Computed values

Crystal, Symmetry, Theory, Result
OsYB4, #55, r2SCAN, absorption of a small sphere in water (400 to 700 nm) 10 μm²/μm³; absorption of a small sphere in water (700 to 1350 nm) 6.8 μm²/μm³
Na2PO2N, #36, r2SCAN with spin–orbit coupling, valence spin splitting 1 meV; conduction spin splitting 0.00 meV
InClF2, #136, HSE06, calculated band gap 4.3 eV
Hg3GeTe2F6, #164, HSE06, calculated least direct gap 3.66 eV; calculated band gap with spin-orbit coupling 3.25 eV; calculated least direct gap with spin-orbit coupling 3.53 eV
Al2ZnAu7, #139, r2SCAN, states at the Fermi level 0.30 per eV per atom
molybdenum oxytribromide, #14, r2SCAN+U+rVV10, mean electron mass 4.30 m_e
C3H9ClN4O7, #2, r2SCAN+rVV10, energy above hull 550 meV/atom; cohesive energy 3.90 eV/atom; density 1.80 g/cm³
AlMo2W, #40, r2SCAN, elastic constant (C44) 177 GPa; elastic constant (C55) 119 GPa; elastic constant (C66) 119 GPa
Ba2V2O7, C2/m, r2SCAN, "electrons per atom (filled shells, Ba 5p) 5.9; band centre from the valence band top (filled shells, Ba 5p) -9.98 eV; electrons per atom (filled shells, V 3d) 3.0; band centre from the valence band top (filled shells, V 3d) -2.73 eV; electrons per atom (filled shells, O 2p) 4.9; band centre from the valence band top (filled shells, O 2p) -1.70 eV"
Sc3MnCu2, P4/mmm, r2SCAN, bulk modulus 80 GPa
RbHS3, #4, r2SCAN+rVV10, distance to the next valence band 0.00 eV
TaZrP, #62, r2SCAN, interband ε2 (0.5 eV) 64; interband ε2 (0.75 eV) 42; interband ε2 (1 eV) 36; interband ε2 (1.25 eV) 30; interband ε2 (1.5 eV) 26; interband ε2 (2 eV) 24